Calculated properties

At the r2SCAN with semicore states level, an In atom (bonded to 5 O at 2.05 to 2.20 Å) in amorphous InGaZnO4 generated with a cooling rate of 270 K/ps (defect-free, quenched sample 1) (remark: such values missed their lab check, which had only other elements; a learned potential made the glass; the sign means little, as η is near 1) shows a ¹¹⁵In quadrupole coupling C_Q (eQV_zz/h) of 200 MHz.
According to transition-state theory on HSE06-D3(BJ)//r2SCAN+rVV10, the reaction phenol → OPh* + H* (by O-H scission, opening one of the surface's Si-O bonds) on methylated amorphous SiO2 (a model of SiOCH), with 2.8 Si-CH3 and 1.4 OH per nm² (1.45 nm² cell, gas at 10 Pa) (remark: r2SCAN+rVV10 missed its lab check on sticking probabilities; one patch of a glass that a learned potential made; the slab may have a lower form) has an Arrhenius activation energy of the reaction from the adsorbed state at 250 °C of 1.09 eV, a log k (base 10, k in s⁻¹) for the surface reaction from the adsorbed state at 250 °C of 2.1, a log10(k_−1/s⁻¹) for the reverse step at 250 °C of 2.4 and a base-10 logarithm of the per-site forward rate in s⁻¹ at 250 °C, assuming no reverse reaction of -3.1.
According to r2SCAN + T-matrix and Boltzmann transport, Ge on Ga's site in α-Ga2O3 (R-3c) (charge +1, no free-carrier scattering, averaged over directions) (remark: this method missed its lab check on dopants that give free carriers; the defect's scattering is probably a little low) has a defect concentration nd that lowers κL by 10% at 300 K of 7.3e+20 cm^-3.
At the PBEsol + Boltzmann transport with a constant relaxation time level, InPtLi2 (No. 216) (r2SCAN structure) (remark: the same calculation in r2SCAN missed its lab check on Hall coefficients for a constant mean free path; the mean Hall coefficient's sign depends on the scattering that is assumed) shows an ordinary Hall effect (OHE) coefficient at 295 K (weak field, negative for electrons) of 0.813 ×10⁻¹⁰ m³/C.
At the DFT-LDA level, wz-GaN:Ca,Zr with 8.33% Ca and 8.33% Zr as percentages of all cation sites ((0001) film at 0% biaxial strain, one quasi-random Ga40Ca4Zr4N48 cell) (remark: not checked against measurements) shows a clamped static relative permittivity perpendicular to the c axis of 10.84 and a static dielectric constant along c at fixed strain of 12.94.
According to r2SCAN-D4//ωB97X-D3(BJ), dissociative ionization of gaseous Si(SiCl3) to Si + SiCl3⁺ + 2 e⁻ by electron impact (remark: not checked against measurements) has a minimum energy thermochemically required for the reaction at 0 K of 10.69 eV.
At the r2SCAN meta-GGA level, an O atom (bonded to 4 In; 2.66 Å from the defect) at an O vacancy holding one H (charge +1; as H on metal; the missing O was bonded to 2 In and 2 Ga; nearest metals Ga at 2.1 Å, In at 2.2 Å, In at 2.2 Å, Ga at 2.4 Å and In at 3.5 Å) in amorphous 3:2:1 indium-gallium-zinc oxide (remark: such values missed their lab check; a learned potential made the glass) shows a C_Q (e²qQ/h) of ¹⁷O of -1.85 MHz and a ηQ of 0.47.
At the DFT-LDA level, a vertical heterostructure of bottom MoSe2 (AbA), middle WSe2 (BaB) and top WSe2 (AcA) monolayers (sites lettered from the bottom, anions in capitals, strained to a common lattice) (remark: not checked against measurements; the LDA lacks long-range dispersion) shows a binding energy per interface between layers of 12.98 meV/Å^2.
At the RPBE//rev-vdW-DF2 level, B–O bond cleavage in adsorbed BO on Rh(211), leaving B* and O* (remark: not checked against measurements) shows a reaction energy at infinite separation of the adsorbed species of 0.79 eV.
At the DFT-LDA level, rutile-phase TiO2 ((111) film strained 25% of the way to the lattice of RuO2, space group C2/m, the ideal rutile cell's axes a ≤ b) (remark: the same calculation in r2SCAN+rVV10 missed its lab check; r2SCAN+rVV10 missed a lab check of how strain shifts anatase's soft mode; undoped rutile TiO2 comes out much too soft) shows a soft-mode frequency ωs in the a direction of 109 cm-1, a soft-mode frequency along the b axis of 109 cm-1, a soft phonon frequency for polarization along c of 87 cm-1, a proportion of the ionic dielectric response along a arising from the soft phonon of 0.64, a ratio of the soft-mode dielectric strength to the ionic permittivity along b of 0.64 and a Δε_soft/ε_ion along c of 0.28.
At the ωB97M-V/SMD//B3LYP-D4 level, aqueous-phase Si–F bond scission in SiH3-F by water (aided by HF) (3 further explicit waters, etchant at 1 mol/L, associative path) (remark: this method missed its lab check) shows a relative electronic energy of the pre-reactive complex (separated reactants set to zero) of -23.7 kJ/mol, an electronic energy of the intermediate adduct with respect to the isolated reactants of -25.2 kJ/mol, a relative electronic energy of TS2 (Si–F scission with 5 H transfers, separated reactants = 0) of 17.7 kJ/mol and a ΔEel(separated reactants → product complex) of -1.4 kJ/mol.
According to transition-state theory on RPBE//r2SCAN+rVV10, the reaction GeH4(g) + Cl* → H* + GeH3Cl(g) (exchange with a surface group; the two bonds swap partners) at a surface Si atom on Cl-terminated Si(111) (1.15 nm² cell) (remark: not checked against measurements) has a log10 of the number of barrier crossings per second per free site from the gas at 1 Torr, 400 °C of -18.3, a log10 of the number of barrier crossings per second per free site from the gas at 1 Torr, 600 °C of -13.5, a log10 of the number of barrier crossings per second per free site from the gas at 1 Torr, 800 °C of -10.4 and a log10 of the number of barrier crossings per second per free site from the gas at 1 Torr, 1000 °C of -8.3.
According to scalar-relativistic Hartree-Fock, a two-atom system of uncharged Al and Ba in free space (lowest electronic state found, relative to the separate atoms) (remark: not checked against measurements) has an interaction energy at a separation of 2 Å of 5.726 eV, an interaction energy at a separation of 2.2 Å of 2.950 eV, an interaction energy at a separation of 2.4 Å of 1.335 eV and an interaction energy at a separation of 2.6 Å of 0.400 eV.
According to HSE06 hybrid DFT, wz-AlN:Ga,Lu with 8.33% Ga and 8.33% Lu as percentages of all cation sites (stress-free, one quasi-random Al40Ga4Lu4N48 cell) has an open-circuit longitudinal sound velocity along the c axis of 9.16 km s⁻¹.
At the r2SCAN meta-GGA level, the 60 In atoms in amorphous 10:1:1 indium-gallium-zinc oxide (defect-free, quenched sample 2) (remark: such values missed their lab check, which had only other elements; a learned potential made the glass) shows a mean abs(C_Q) of In-115 over all sites of 197 MHz, a magnitude of the ¹¹⁵In quadrupole coupling constant C_Q averaged over the 29 atoms with 5 O nearest neighbors of 211 MHz and a magnitude of the ¹¹⁵In quadrupole coupling constant C_Q averaged over the 28 atoms with 6 O nearest neighbors of 183 MHz.
At the r2SCAN meta-GGA level, Mn substituting for Al at the Σ3 (111)[1-10] symmetric tilt grain boundary in CsCl-type NiAl (1.76 solute atoms per nm²) shows a nearest-neighbour Mn–Ni spacing (minimum) of 2.62 Å, a nearest-neighbour Mn–Al spacing (minimum) of 2.90 Å, a QTAIM (Bader) atomic charge of the Mn solute of 0.67 e, a normal expansion relative to the clean grain boundary of 0.00 Å and a magnetic moment of the Mn impurity of 3.87 Bohr magnetons.